DFT results

Compound, System, Functional, Remark, Result
"InGaZnO4 (amorphous, low density, 5.24 g/cm³)", "O atom (bonded to 1 In and 2 Zn; 3.96 Å from the defect) at interstitial H (charge -1; as a hydroxyl; nearest metals Zn at 2.4 Å, Zn at 2.5 Å, Zn at 2.6 Å, In at 3.1 Å and Ga at 3.3 Å)", HSE06 on r2SCAN geometries, "such values missed their lab check; a learned potential made the glass; metals trap two of the electrons, and in HSE06 such forms are almost never as stable as charge +1; includes a lasting rearrangement of the glass", quadrupole coupling C_Q of ¹⁷O 5.17 MHz
a-InGaZnO (In:Ga:Zn = 5:1:6), "O atom (bonded to 1 In and 3 Zn at 1.96 to 2.15 Å), defect-free, quenched sample 1", HSE06 on r2SCAN geometries, such values missed their lab check; a learned potential made the glass, quadrupole coupling C_Q of ¹⁷O 3.38 MHz
amorphous In-Zn oxide (In:Zn = 1:3), "O atom (bonded to 1 In and 3 Zn; 3.40 Å from the defect) at an O vacancy (charge +2; the missing O was bonded to 2 In and 2 Zn; nearest metals In at 2.1 Å, Zn at 2.6 Å, Zn at 2.6 Å, In at 2.7 Å and Zn at 3.2 Å)", DFT (r2SCAN), such values missed their lab check; a learned potential made the glass; includes a lasting rearrangement of the glass, quadrupole coupling C_Q of ¹⁷O -2.40 MHz; field-gradient asymmetry η 0.50
a-InGaZnO (In:Ga:Zn = 2:1:1), "O atom (bonded to 2 In and 1 Ga; 3.56 Å from the defect) at interstitial H (charge +1; as a hydroxyl; nearest metals In at 2.6 Å, In at 2.8 Å, In at 2.8 Å, In at 3.0 Å and Ga at 3.1 Å)", LAK on r2SCAN geometries, such values missed their lab check; a learned potential made the glass, quadrupole coupling C_Q of ¹⁷O -4.22 MHz
amorphous gallium zinc oxide with an atomic Ga:Zn ratio of 1:2, "O atom (bonded to 2 Ga and 2 Zn at 1.87 to 2.18 Å), defect-free, quenched sample 2", LAK on r2SCAN geometries, such values missed their lab check; a learned potential made the glass, quadrupole coupling C_Q of ¹⁷O 3.22 MHz
amorphous indium gallium oxide with an atomic In:Ga ratio of 1:5, "O atom (bonded to 3 Ga at 1.85 to 1.89 Å), defect-free, quenched sample 2", DFT (r2SCAN), such values missed their lab check; a learned potential made the glass, quadrupole coupling C_Q of ¹⁷O 4.53 MHz; field-gradient asymmetry η 0.78
amorphous indium gallium oxide with an atomic In:Ga ratio of 1:1, "O atom (bonded to 1 In and 2 Ga at 1.85 to 2.23 Å), defect-free, quenched sample 3", DFT (r2SCAN), such values missed their lab check; a learned potential made the glass, quadrupole coupling C_Q of ¹⁷O 6.15 MHz; field-gradient asymmetry η 0.28
amorphous indium gallium oxide with an atomic In:Ga ratio of 2:1, "O atom (bonded to 2 In and 1 Ga; 3.93 Å from the defect) at interstitial H (charge +1; as a hydroxyl; nearest metals In at 2.6 Å, In at 2.6 Å, In at 2.9 Å, In at 3.2 Å and Ga at 3.4 Å)", LAK on r2SCAN geometries, such values missed their lab check; a learned potential made the glass, quadrupole coupling C_Q of ¹⁷O 3.28 MHz
amorphous indium gallium oxide with an atomic In:Ga ratio of 3:1, "O atom (bonded to 4 In at 2.10 to 2.21 Å), defect-free, quenched sample 2", LAK on r2SCAN geometries, such values missed their lab check; a learned potential made the glass, quadrupole coupling C_Q of ¹⁷O 1.38 MHz
a-InGaZnO (In:Ga:Zn = 2:1:2), "O atom (bonded to 2 In, 1 Ga and 1 Zn; 2.99 Å from the defect) at an O vacancy holding one H (charge +1; as H on metal; the missing O was bonded to 3 In and 1 Ga; nearest metals Ga at 1.8 Å, In at 2.4 Å, In at 2.5 Å, In at 2.5 Å and Ga at 3.6 Å)", DFT (r2SCAN), such values missed their lab check; a learned potential made the glass, quadrupole coupling C_Q of ¹⁷O -3.41 MHz; field-gradient asymmetry η 0.62
a-InGaZnO (In:Ga:Zn = 3:1:2), "O atom (bonded to 2 In and 1 Ga; 1.83 Å from the defect) at interstitial H (charge +1; as a hydroxyl; nearest metals Zn at 2.4 Å, In at 2.7 Å, In at 2.7 Å, In at 2.7 Å and Ga at 3.4 Å)", DFT (r2SCAN), such values missed their lab check; a learned potential made the glass, quadrupole coupling C_Q of ¹⁷O -4.29 MHz; field-gradient asymmetry η 0.84
a-InGaZnO (In:Ga:Zn = 1:3:2), "O atom (neighbours Ga at 1.82 Å (which has 4 O), Zn at 1.87 Å (4 O), Ga at 1.88 Å (3 O); 3.06 Å from the defect) at an O vacancy (charge 0; the missing O was bonded to 3 Ga; nearest metals Ga at 1.4 Å, Ga at 1.7 Å, Ga at 1.9 Å, Zn at 3.5 Å and Zn at 3.5 Å)", HSE06 on r2SCAN geometries, such values missed their lab check; a learned potential made the glass, quadrupole coupling C_Q of ¹⁷O 4.77 MHz; field-gradient asymmetry η 0.31
amorphous indium gallium oxide with an atomic In:Ga ratio of 1:2, "O atom (bonded to 1 In and 2 Ga; 2.75 Å from the defect) at an O vacancy holding one H (charge +1; as H on metal; the missing O was bonded to 2 In and 1 Ga; nearest metals Ga at 1.9 Å, In at 2.2 Å, In at 2.4 Å, Ga at 3.0 Å and Ga at 3.4 Å)", LAK on r2SCAN geometries, such values missed their lab check; a learned potential made the glass, quadrupole coupling C_Q of ¹⁷O 5.99 MHz
amorphous Ga-Zn oxide (Ga:Zn = 1:5), "O atom (bonded to 4 Zn; 3.56 Å from the defect) at interstitial H (charge +1; as a hydroxyl; nearest metals Zn at 2.4 Å, Zn at 2.4 Å, Zn at 2.6 Å, Zn at 2.8 Å and Zn at 2.8 Å)", LAK on r2SCAN geometries, such values missed their lab check; a learned potential made the glass; includes a lasting rearrangement of the glass, quadrupole coupling C_Q of ¹⁷O -3.84 MHz
Ga2O3 with an amorphous structure, "O atom (bonded to 4 Ga at 1.92 to 2.24 Å), defect-free, quenched sample 2", r2SCAN with semicore states, such values missed their lab check; a learned potential made the glass, quadrupole coupling C_Q of ¹⁷O -2.70 MHz
a-InGaZnO (In:Ga:Zn = 5:1:3), "O atom (bonded to 2 In and 1 Zn; to 2 In, 1 Ga and 1 Zn without the defect; 3.64 Å from the defect) at interstitial H (charge +1; as a hydroxyl; nearest metals In at 2.5 Å, In at 2.7 Å, Zn at 2.8 Å, In at 2.9 Å and In at 3.0 Å)", HSE06 on r2SCAN geometries, such values missed their lab check; a learned potential made the glass, quadrupole coupling C_Q of ¹⁷O 3.27 MHz
a-InGaZnO (In:Ga:Zn = 1:2:1), "O atom (bonded to 2 In, 1 Ga and 1 Zn; to 2 In and 1 Ga without the defect; 3.93 Å from the defect) at an O vacancy holding two H (charge +2; as one H on metal and a hydroxyl; the missing O was bonded to 2 In, 1 Ga and 1 Zn; nearest metals Zn at 2.0 Å, Ga at 2.1 Å, In at 2.5 Å, In at 2.9 Å and Ga at 3.2 Å)", LAK on r2SCAN geometries, such values missed their lab check; a learned potential made the glass, quadrupole coupling C_Q of ¹⁷O 3.46 MHz
a-InGaZnO (In:Ga:Zn = 1:1:2), "O atom (bonded to 1 Ga and 3 Zn; 2.73 Å from the defect) at an O vacancy holding one H (charge -1; as H on metal; the missing O was bonded to 1 In and 2 Zn; nearest metals Zn at 1.6 Å, Zn at 1.9 Å, In at 2.0 Å, Zn at 3.0 Å and Zn at 3.1 Å)", DFT (r2SCAN), "such values missed their lab check; a learned potential made the glass; it may ionize in a larger cell; metals trap two of the electrons, and in HSE06 such forms are almost never as stable as charge +1", quadrupole coupling C_Q of ¹⁷O 2.90 MHz; field-gradient asymmetry η 0.52
amorphous indium zinc oxide with an atomic In:Zn ratio of 1:1, "O atom (bonded to 3 In and 1 Zn; 3.43 Å from the defect) at an O vacancy (charge +2; the missing O was bonded to 3 In and 2 Zn; nearest metals In at 2.0 Å, In at 2.4 Å, Zn at 2.5 Å, Zn at 2.7 Å and In at 2.7 Å)", LAK on r2SCAN geometries, "such values missed their lab check; a learned potential made the glass; the sign means little, as η is near 1", quadrupole coupling C_Q of ¹⁷O -1.47 MHz
a-InGaZnO (In:Ga:Zn = 4:2:3), "O atom (bonded to 2 In, 1 Ga and 1 Zn; 3.57 Å from the defect) at interstitial H (charge -1; as a hydroxyl; nearest metals In at 2.4 Å, In at 2.5 Å, Ga at 2.9 Å, Ga at 2.9 Å and In at 3.1 Å)", HSE06 on r2SCAN geometries, "such values missed their lab check; a learned potential made the glass; it may ionize in a larger cell; metals trap two of the electrons, and in HSE06 such forms are almost never as stable as charge +1; includes a lasting rearrangement of the glass", quadrupole coupling C_Q of ¹⁷O 3.43 MHz
amorphous indium zinc oxide with an atomic In:Zn ratio of 5:1, "O atom (bonded to 3 In and 1 Zn at 2.00 to 2.29 Å), defect-free, quenched sample 1", HSE06 on r2SCAN geometries, such values missed their lab check; a learned potential made the glass, quadrupole coupling C_Q of ¹⁷O -2.43 MHz
amorphous indium zinc oxide with an atomic In:Zn ratio of 1:2, "O atom (bonded to 1 In and 3 Zn; 1.85 Å from the defect) at interstitial H (charge -1; as a hydroxyl; nearest metals Zn at 2.3 Å, Zn at 2.6 Å, Zn at 2.6 Å, Zn at 2.6 Å and Zn at 2.7 Å)", DFT (r2SCAN), "such values missed their lab check; a learned potential made the glass; it may ionize in a larger cell; metals trap two of the electrons, and in HSE06 such forms are almost never as stable as charge +1", quadrupole coupling C_Q of ¹⁷O -1.44 MHz; field-gradient asymmetry η 0.65
a-InGaZnO (In:Ga:Zn = 2:3:1), "O atom (bonded to 1 In and 2 Ga; to 2 In and 2 Ga without the defect; 2.37 Å from the defect) at an O vacancy holding one H (charge +1; as H on metal; the missing O was bonded to 2 In and 1 Ga; nearest metals Ga at 1.7 Å, In at 2.1 Å, In at 3.3 Å, In at 3.5 Å and Ga at 3.6 Å)", LAK on r2SCAN geometries, such values missed their lab check; a learned potential made the glass, quadrupole coupling C_Q of ¹⁷O -2.33 MHz
a-InGaZnO (In:Ga:Zn = 2:2:1), "O atom (bonded to 3 In and 1 Zn at 1.98 to 2.19 Å), defect-free, quenched sample 7", r2SCAN with semicore states, such values missed their lab check; a learned potential made the glass, quadrupole coupling C_Q of ¹⁷O -2.03 MHz